Simulation summary

With r2SCAN meta-GGA, we obtain for an O atom (bonded to 4 In; 3.70 Å from the defect) at an O vacancy (charge +2; the missing O was bonded to 3 In and 1 Ga; nearest metals In at 2.0 Å, In at 2.2 Å, Ga at 2.8 Å, In at 2.8 Å and In at 3.5 Å) in a-InGaZnO₄ cooled at a rate of 270 × 10¹² K/s (remark: not checked against measurements; a learned potential made the glass; the structure isn't a minimum in HSE06; includes a lasting rearrangement of the glass; without the cell's charged background, about 0.2 eV higher per unit of positive charge; with the core hole its sign may differ) an initial-state O 1s binding-energy shift (relative to its element's mean in the defect-free film) of -0.33 eV and an initial-state O 1s binding-energy shift (relative to the same atom without the defect) of -0.35 eV.